Simulation summary

Formula  Symmetry  System  Method  Remark  Result
bare Ni(111)  -  ordered monolayer of the carboxylic acid C12H24O3 (R-COOH → RCOO* + ½ H2, R = 11-hydroxyundecyl), 3.85 molecules per nm², 1 per cell  BEEF-vdW on rev-vdW-DF2 geometries  not checked against measurements  monolayer formation energy per molecule from the uncoated substrate and the vapor (negative values favorable) -1.44 eV; WF of the uncoated surface 5.28 eV
atomic H adsorbed on Si-terminated MnP-type RhSi(011) (axes b < a < c) precovered with 15.2 Si per nm²  -  slab cell with a surface area of 1.58 nm²  r2SCAN+rVV10//rev-vdW-DF2  the same calculation in rev-vdW-DF2 missed its lab check on clean surfaces  formation energy E_f with respect to gaseous H2 -0.57 eV; adsorption energy difference from the bare surface (positive if weaker) -0.20 eV
zinc-blende ZnS  F-43m  Se at the S position  DD-RSH-CAM  -  only thermodynamically stable charge state 0.00 e
β-Ga2O3  -  P at the O position, O site with Ga coordination number 4 and average bond distance 2.01 Å, supercell moment 0 μB for charge +5, 1 μB for charge +4  DD-r2SCAN  it has rearranged away from the named sites; the same atoms are lower as another defect; one charge is never the lowest (negative U); an unsure charge correction; such values missed their lab check  reorganization energy in charge state +5, from the optimized geometry of charge state +4 2.45 eV; Huang–Rhys S of the final charge state +5 after a vertical transition at the geometry of charge state +4 39; effective phonon energy ħΩ in charge state +5, along the +5/+4 configuration coordinate 61 meV; effective phonon energy ħΩ in charge state +4, along the +5/+4 configuration coordinate 37 meV
amorphous SiO2 with 4.1 OH/nm²  -  band of the scissor of CH2 bonded to C and N (mixed with the antisymmetric deformation of CH3 bonded to C; the higher in wavenumber of 2 such; one mode per cell) at the reacting site before the step O-H* + (O)2Hf(NEtMe)2* → (O)3Hf(NEtMe)* + HNEtMe (earlier: Hf(NEtMe)4 binds at O-H and loses NEtMe as HNEtMe, then the grafted group loses NEtMe as HNEtMe to another O-H), 1.5 nm² per periodic cell  r2SCAN+rVV10  one small patch, and a learned potential made the glass  contribution of the assigned motion to the band 44 %
amorphous In-Zn oxide (In:Zn = 1:5)  -  Zn atom (bonded to 4 O; 3.70 Å from the defect) at an O vacancy holding one H (charge -1; as H on metal; the missing O was bonded to 2 In and 2 Zn; nearest metals Zn at 1.8 Å, Zn at 2.0 Å, In at 2.3 Å, In at 2.7 Å and Zn at 3.4 Å)  r²SCAN  not checked against measurements; a learned potential made the glass; it may ionize in a larger cell; metals trap two of the electrons, and in HSE06 such forms are almost never as stable as charge +1; without the cell's charged background, about 0.2 eV higher per unit of positive charge; with the core hole its sign may differ  initial-state Zn 1s binding energy relative to the average for zinc in the defect-free film -0.22 eV; Zn 1s binding energy shift in the initial-state approximation, relative to the same atom without the defect -0.12 eV
clean Si(111) 2×2 surface with Si adatoms  -  reaction AsCl3(g) → AsCl2* + Cl* (dissociative adsorption; AsCl2 goes to the Si rest atom and Cl to the Si adatom) at an adatom and the nearest rest atom (bare Si and bare Si), in-plane supercell area 1.54 nm²  RPBE//r2SCAN+rVV10  not checked against measurements  energy of adsorption before reaction, with negative values for bound states 0.00 eV; reaction energy with the separated reactants as the zero of energy, to the product -1.90 eV
4H-SiC  P63mc  C–Cl defect pair (C_i–Cl_C), at a hexagonal (h) C lattice site, total spin moment 0 μB in the +1 charge state and 1 μB in the 0 charge state, a metastable rather than ground state in the +1 charge state  DD-r2SCAN  it has rearranged away from the named sites  transition level ε(+/0) measured from the VBM 2.40 eV; donor ionization energy (+/0) 1.11 eV